Calculated properties

Ba$_{2}$PmInS$_{5}$ (Cmc2$_{1}$, orthorhombic) by r2SCAN+rVV10 shifted to the HSE06 gap (remark: 4f levels left out) -> computed absorption threshold measured from the band-gap energy 0.13 eV, photon energy hν at the 10 per micron onset of direct absorption 3.73 eV, direct optical absorption coefficient α at λ = 589 nm 0.00 per μm, ideal solar cell efficiency η (thickness L = 0.5 μm, direct absorption) 8.3 %
Al$_{5}$Sb$_{3}$Po$_{3}$ (Pmm2, orthorhombic) by r2SCAN shifted to the HSE06 gap + SOC -> computed absorption threshold measured from the band-gap energy 0.34 eV, photon energy hν at the 10 per micron onset of direct absorption 2.14 eV, direct optical absorption coefficient α at λ = 589 nm 9.0 per μm, ideal solar cell efficiency η (thickness L = 0.5 μm, direct absorption) 15.3 %
BiInSe$_{3}$ (Pnma, orthorhombic) by r2SCAN shifted to the HSE06 gap + SOC -> computed absorption threshold measured from the band-gap energy 0.22 eV, photon energy hν at the 10 per micron onset of direct absorption 1.92 eV, direct optical absorption coefficient α at λ = 589 nm 16 per μm, ideal solar cell efficiency η (thickness L = 0.5 μm, direct absorption) 25.2 %
MgCoSn$_{2}$V$_{3}$(PO$_{4}$)$_{6}$ (P1, triclinic) by r2SCAN+U shifted to the HSE06 gap -> computed absorption threshold measured from the band-gap energy 0.01 eV, photon energy hν at the 10 per micron onset of direct absorption 1.98 eV, direct optical absorption coefficient α at λ = 589 nm 18 per μm, ideal solar cell efficiency η (thickness L = 0.5 μm, direct absorption) 16.6 %
TlAtBr2 (R-3m) by r2SCAN+rVV10 shifted to the HSE06 gap -> computed absorption threshold measured from the band-gap energy 0.42 eV, photon energy hν at the 10 per micron onset of direct absorption 3.10 eV, direct optical absorption coefficient α at λ = 589 nm 0.00 per μm, ideal solar cell efficiency η (thickness L = 0.5 μm, direct absorption) 8.8 %
YFe$_{2}$O$_{4}$ (P$\bar{1}$, triclinic) by r2SCAN+U shifted to the HSE06 gap -> computed absorption threshold measured from the band-gap energy 0.00 eV, photon energy hν at the 10 per micron onset of direct absorption 2.22 eV, direct optical absorption coefficient α at λ = 589 nm 6.0 per μm, ideal solar cell efficiency η (thickness L = 0.5 μm, direct absorption) 22.2 %
Cs5AgAs2 (R-3m) by r2SCAN+rVV10 shifted to the HSE06 gap -> computed absorption threshold measured from the band-gap energy 0.42 eV, photon energy hν at the 10 per micron onset of direct absorption 2.25 eV, direct optical absorption coefficient α at λ = 589 nm 8.0 per μm, ideal solar cell efficiency η (thickness L = 0.5 μm, direct absorption) 17.6 %
Sr$_{2}$Sb$_{2}$O$_{2}$Se$_{3}$ (C2/m, monoclinic) by r2SCAN shifted to the HSE06 gap -> computed absorption threshold measured from the band-gap energy 0.12 eV, photon energy hν at the 10 per micron onset of direct absorption 2.00 eV, ideal solar cell efficiency η (thickness L = 0.5 μm, direct absorption) 28.4 %